r2SCAN+rVV10 gives In and Y co-doped wurtzite AlN (4.17% and 4.17% of cation sites, respectively) (stress-free, one quasi-random Al44In2Y2N48 cell) (remark: this method missed its lab check) an electromechanical coupling kt² of 7.4 %.

B2GP-PLYP-D3(BJ)//ωB97X-D3(BJ) gives the gas-phase dissociative ionization e⁻ + SiBr(NMe2) → SiBr + NMe2⁺ + 2 e⁻ (remark: not checked against measurements; a ground state's spin is unsure; the ion is taken intact, though it has a lower isomer) a thermochemical threshold energy at 0 K of 12.81 eV.

optB88-vdW//rev-vdW-DF2 gives the reaction CCHCHCO* → CHCHC* + CO* on Ir(211) (remark: the same calculation in rev-vdW-DF2 missed its lab check) an activation barrier from the adsorbed reactant of 0.41 eV.

one-shot HSE06 on r2SCAN+rVV10 orbitals and geometries gives a freestanding (011)-oriented monoclinic Hf₀.₅Zr₀.₅O₂ (P21/c) thin film with a thickness of 16 cation layers (Hf and Zr in alternate planes, bare) (remark: this method missed its lab check; the k-mesh can miss a band edge) an ionisation energy (from the bulk band edge, face with the higher vacuum level) of 7.06 eV and an ionisation energy (from the bulk band edge, face with the lower vacuum level) of 7.02 eV.

PBEsol predicts that Si randomly substituted for Mo in molybdenum (space group Im-3m, #229) (6.0 per 100 lattice sites) has a typical distance from Si to the nearest Si of 3.28 Å, a typical distance from Si to the nearest Mo of 2.67 Å and a typical distance from Mo to the nearest Mo of 2.67 Å.

HSE06 on r2SCAN geometries gives an H atom (neighbours Zn at 1.90 Å (which has 4 O), In at 2.07 Å (5 O), In at 2.11 Å (5 O); nearest O at 2.57 and 2.65 Å) at an O vacancy holding two H (charge +2; as one H on metal and a hydroxyl; the missing O was bonded to 3 In and 1 Zn; nearest metals Zn at 1.9 Å, In at 2.1 Å, In at 2.2 Å, In at 2.4 Å and In at 3.6 Å) in amorphous In-Ga-Zn oxide (In:Ga:Zn = 4:1:1) (remark: such values missed their lab check, which had only other elements; a learned potential made the glass) a quadrupole coupling C_Q of ²H of -0.018 MHz and a field-gradient asymmetry η of 0.74.

ωB97M-V/SMD//B3LYP-D4 gives the Ge(SiH₃)(OH)₂-H + HO₂⁻ reaction (Ge-H oxidation in water, cluster model of SiGe) (3 further explicit waters, etchant at 1 mol/L, one-step oxidation) (remark: this method missed its lab check; probably too high, as this functional overestimates saddles with a long O-O bond) a Gibbs energy of the transition state relative to the separated reactants (Ge-O forms, H-O forms, Ge-H breaks and O-O breaks, 25 °C) of 100.9 kJ/mol.

r2SCAN+rVV10//rev-vdW-DF2 gives the reaction Ru(cymene)(tmm)* → Ru(CH2C(CH)CH2)(cymene)* + H* on Ru(0001) precovered with 10.1 H per nm² (1.59 nm² cell, cymene: p-cymene, tmm: trimethylenemethane) (remark: the same calculation in rev-vdW-DF2 missed its lab check on clean surfaces' barriers; the search may have missed a lower arrangement of the layer; any barrier to entering the layer is left out) an energy of the transition state relative to the gas-phase reactant of -1.39 eV.

r2SCAN ΔSCF on r2SCAN+rVV10 geometries gives a C atom (bonded to 2 H, C and Al; one of 2 alike) of intact adsorbed AlEt3 on clean TiN(100) slab (coverage 0.86 per nm²) (remark: its lab check passed, but had no case like this; the hole is probably overscreened in this small cell) a core-level C 1s binding energy (from the Fermi level, calibrated to one measured line) of 284.57 eV.

HSE06 on r2SCAN geometries predicts that a Ga atom (bonded to 4 O; 2.64 Å from the defect) at interstitial H (charge -1; as H on metal; nearest metals Ga at 1.6 Å, Zn at 1.8 Å, Zn at 2.5 Å, Ga at 2.6 Å and Zn at 2.7 Å) in amorphous InGaZnO4 (cooled at 3 K/ps) (remark: such values missed their lab check; a learned potential made the glass; usually not the lowest form at this charge) has a quadrupole coupling C_Q of ⁷¹Ga of 24.3 MHz.

r2SCAN+rVV10 gives the reaction Si2Cl6 → Si2Cl3* + Cl* + Cl* + Cl* (in which further bonds part too) on W (110), bare (1.13 nm² cell) (remark: this method missed its lab check on barriers) a transition-state energy (relative to the separated reactants) of -0.75 eV.

rev-vdW-DF2 gives CH₂OH(ads) → CHOH(ads) + H(ads) on Ni-terminated δ-Ni₂Si(100) (axes b < a < c) (remark: this method missed its lab check) an activation barrier from the adsorbed reactant of 0.54 eV.

r2SCAN+rVV10 predicts that Cl substituting for Si at the coincidence interface of Pnma NiSi(010) with two sheets of graphene (most stable site, one solute atom per 1.13 nm², matched at 4:21 surface cells, rotated by 12.6°, graphene strained by 2.4% and 1%) (remark: an idealized interface, with no sites tried inside the graphene) has a shortest Cl-Si distance from the solute of 2.15 Å, a shortest Cl-Ni distance from the solute of 2.26 Å, a shortest Cl-C distance from the solute of 2.82 Å, a Bader charge of the Cl solute of -0.73 e and a Voronoi volume of the Cl solute of 21.6 Å³.

LAK on r2SCAN geometries gives an O atom (bonded to 2 In and 2 Ga; 3.17 Å from the defect) at an O vacancy holding one H (charge -1; as H on metal; the missing O was bonded to 3 In and 1 Ga; nearest metals Ga at 1.7 Å, In at 1.8 Å, In at 2.5 Å, Ga at 3.6 Å and Ga at 3.7 Å) in In-Ga-O in the amorphous phase (In:Ga at. ratio 1:1) (remark: such values missed their lab check; a learned potential made the glass; metals trap two of the electrons, and in HSE06 such forms are almost never as stable as charge +1) a quadrupole coupling C_Q of ¹⁷O of 2.17 MHz.

LC-ωPBE-D3(BJ)/SMD//B3LYP-D4 with no outer waters gives the aqueous conversion of [Ge(HPO4)(OH)3]⁻ (tetrahedral, singlet, ligand bound by 1 phosphoryl O, protonated at phosphoryl O) to [Ge(H2PO4)(OH)4]⁻ (trigonal bipyramidal, singlet, ligand bound by 1 phosphoryl O, protonated at phosphoryl O ×2) (balanced by liquid water; ligand, in any protonation state: phosphate) (remark: not checked against measurements) a standard Gibbs energy change at 25 °C of 7.8 kJ/mol.

harmonic transition-state theory on rev-vdW-DF2 predicts that the loss of CH₂CHCH₂* from Ir(CH₂CHCH₂)* to leave Ir* on the Si-terminated (011) facet of IrSi (axes chosen so that b < a < c) (remark: this method missed its lab check on barriers; the surface itself rearranges; the barrier may be far too high, as the path may not begin at the reactant's lowest pose) has a log10 of the forward rate constant in s⁻¹ (200 °C) of -3.7, a log10 of the forward rate constant in s⁻¹ (300 °C) of -0.7, a log10 of the forward rate constant in s⁻¹ (400 °C) of 1.3 and a log10 of the backward rate constant in s⁻¹ (300 °C, per site at unit coverages) of 6.4.

r2SCAN+rVV10 gives Ge-doped tetragonal ZrO₂ (P42/nmc) with 9.38% of the cation sites substituted (stress-free, one quasi-random Zr29Ge3O64 cell) (remark: this method missed its lab check; the polar phase is strongly distorted) an energy relative to the polar Pca21 phase of -36.7 meV per formula unit.

optB88-vdW//rev-vdW-DF2 predicts that dissociation of adsorbed CCN into adsorbed C2 and an adsorbed N atom on Si-terminated PtSi(011) (axes b < a < c) (remark: not checked against measurements; the surface itself rearranges) has a reaction energy (each species adsorbed separately) of 1.81 eV.

PBE0-D3(BJ)/SMD//B3LYP-D4 gives the aqueous cleavage of the Si-H bond of Si(OSiH3)(SiH3)(OH)-H (a cluster model of silicon with oxygen) by OH⁻ (3 further explicit waters, etchant at 1 mol/L, associative path) (remark: this method missed its lab check) a Gibbs energy barrier at 25 °C (largest rise from the reactants or any minimum reached first) of 44.9 kJ/mol and a log10 of the Eyring rate per bond in s⁻¹ (25 °C, 1 mol/L of etchant) of 4.9.

scalar-relativistic r2SCAN gives an isolated pair of neutral Hf and Ta atoms (lowest electronic state found, the interaction energy over the bare nuclei's repulsion) (remark: not checked against measurements) a screening function (0.4 Å apart) of 0.0528, a screening function (0.45 Å apart) of 0.0413, a screening function (0.5 Å apart) of 0.0324, a screening function (0.6 Å apart) of 0.0198, a screening function (0.7 Å apart) of 0.0123 and a screening function (0.8 Å apart) of 0.00791.

DLPNO-CCSD(T)/CBS//B3LYP-D4 plus ωB97M-V/SMD solvation gives Si–C bond cleavage by aqueous F⁻ in the low-k organosilicate cluster model SiF₃-CH₃ (1 further explicit water, etchant at 1 mol/L, associative path) (remark: this method missed its lab check; with so few waters the separated reactants lie too high, so the etchant seems too reactive) a Gibbs energy barrier at 25 °C (largest rise from the reactants or any minimum reached first) of 139.9 kJ/mol and a log10 of the Eyring rate per bond in s⁻¹ (25 °C, 1 mol/L of etchant) of -11.7.

ωB97M-V//r2SCAN+rVV10 predicts that the etch reaction MgCl2(s) + Hacnac(g) → MgCl(acnac)(g) + HCl(g) (acnac = 4-iminopent-2-en-2-olate) of bulk crystalline MgCl₂ (space group R-3m) (remark: only r2SCAN+rVV10 has a lab check's verdict) has an overall reaction energy per atom removed of 2.24 eV.

r2SCAN predicts that N-substituted t-phase HfO₂ (space group P42/nmc), 9.38% of anion sites N, 4.69% of O sites vacant for charge compensation (stress-free, Hf32O55N6 cell) (remark: the same calculation in r2SCAN+rVV10 missed its lab check; the tetragonal cell has distorted in this method) has an energy relative to the polar Pca21 phase of -11.9 meV per formula unit.

r2SCAN gives monoclinic Ga₂O₃ (β phase, C2/m) with a substitutional Nb density of 9.5×10²⁰/cm³ (2.5% of the Ga lattice sites) (periodic array of neutral dopants, site beside 6 O, at the undoped r2SCAN lattice, site symmetry m, no spin-orbit coupling) (remark: not checked against measurements; the band is ill-defined, so it's taken as rigid; dopant states pin the Fermi level, so the carrier count is an estimate) a Fermi level above the conduction band edge of 0.754 eV.